Simulation summary

DFT-HSE06 predicts that Ti2GeC [R-3m, no. 166] has a N(E) within ~0.2 eV of EF of 0.406 states/eV per atom and a Fermi velocity averaged over the Fermi surface of 4.571 10⁵ m/s.
RS-DDH gives SrGa4Se7 [C2/c, no. 15] a theoretical energy band gap of 2.06 eV.
DFT-HSE06 gives Ba2SrNiO4 [C2/c, no. 15] an atomic volume of 17.5 Å^3/atom.
DFT (LDA) predicts that ZrAlSe [P4/nmm, no. 129] has an E_form of -0.94 eV atom⁻¹.